DFT results

[GGA-PBEsol] PtCo2Fe (space group P4/mmm, tetragonal), neutral cobalt-on-platinum antisite defect, simulation box of 32 atoms: electronic density of states near the Fermi level (within about 0.4 eV) = 1.075 states/eV per atom, spin polarisation of the electronic states near the Fermi level = -41.29 %, cell spin magnetic moment = 52.1 Bohr magnetons, maximum atom-resolved spin moment = 2.777 Bohr magnetons
[r²SCAN] Re6VTa4Si (space group Amm2, orthorhombic): electronic density of states near the Fermi level (within about 0.4 eV) = 0.402 states/eV per atom, E_mix (ref. V5Re6Si and Ta5Re6Si, both Cmmm) = 27.57 meV/atom
[HSE] Pd7Ru (space group Fm-3m, cubic): electronic density of states near the Fermi level (within about 0.4 eV) = 1.099 states/eV per atom
[optPBE-vdW] Ni8Ti15La (space group Imm2, orthorhombic): electronic density of states near the Fermi level (within about 0.4 eV) = 1.524 states/eV per atom